First-principles data

LiMgH3 (space group R32, no. 155)
functional: HSE06
calculated minimum vertical gap between the valence and conduction bands: 5.34 eV

CsBaSb (space group Pnma, no. 62)
functional: HSE06
calculated minimum vertical gap between the valence and conduction bands: 1.89 eV

Nd8CdS9F8 (space group I4/mmm)
functional: r2SCAN
remark: 4f moments left out
net magnetic moment μ: 0.00 Bohr magnetons per atom

Hg2SO4 (space group P2/c), (102) surface
functional: r2SCAN+rVV10
ionization potential (semilocal DFT): 7.03 eV
EA (semi-local DFT): 4.46 eV

KW4P5 (0001) surface (space group P63/mmc, no. 194)
functional: PBE
electron work function: 2.01 eV

ScHf10N12 (space group P-31m, no. 162)
functional: r2SCAN
net magnetic moment μ: 0.00 Bohr magnetons per atom

crystal of GaP grown at anion share 0 and a temperature of 900 °C, with beryllium doping of 10^17 per cm³
functional: our DFT code (r2SCAN)
log10 of the hole concentration in cm⁻³: 16.98
acceptor transition level relative to the VBM: 0.0392 eV
log₁₀(solubility/cm⁻³): 19.40
dopant supersaturation: -0.982 eV

BaPtCu (space group P63/mmc, no. 194)
functional: r2SCAN
net magnetic moment μ: 0.00 Bohr magnetons per atom

BaCa4Sb3 (11-21) surface (space group P-31m, no. 162)
functional: PBE
electron work function: 2.50 eV

crystal of GaP grown at anion share 0.3 and a temperature of 700 °C, with beryllium doping of 10^17 per cm³
functional: VASP (PBEsol with hybrid band edges)
log10 of the hole concentration in cm⁻³: 16.98
log₁₀(solubility/cm⁻³): 19.53
dopant supersaturation: -0.700 eV

ThBrF3 (space group Pnma, no. 62)
functional: HSE06
calculated band gap: 5.13 eV

ErScIr2Ga4 (space group Amm2, no. 38)
functional: r2SCAN
remark: 4f moments left out
net magnetic moment μ: 0.00 Bohr magnetons per atom

Y2Ni2Sn (space group Immm)
functional: r2SCAN
D_calc: 6.93 g/cc
energy above the convex hull of competing phases: 19 meV per atom
cohesive energy: 4.75 eV/atom
N(E_F): 0.67 per eV per atom

GeO2, doped with 10^15.6 cm⁻³ Al, grown at 900 °C with anion share 1 and 10^0 bar of hydrogen
functional: HSE (33% exact exchange) with charged-cell correction
remark: hydrogen from H2 or its compound with the anion, whichever gives it the lower chemical potential
acceptor transition level relative to the VBM: 0.692 eV

CaBiO2Cl (space group R-3m)
functional: r2SCAN+rVV10
exfoliation energy: 16.0 meV/Å^2

Zr11Te8 (space group P2/m), (101) surface
functional: r2SCAN+rVV10
electron work function: 3.85 eV